DFT results

With r2SCAN+rVV10, we obtain for tetragonal (P42/nmc) Hf0.5Zr0.5O2:Y with Y at a cation-site fraction of 12.5% and compensating V_O at an O-site fraction of 3.12% (stress-free, one quasi-random Hf14Zr14Y4O62 cell) a volume per cation site of 33.60 Å³.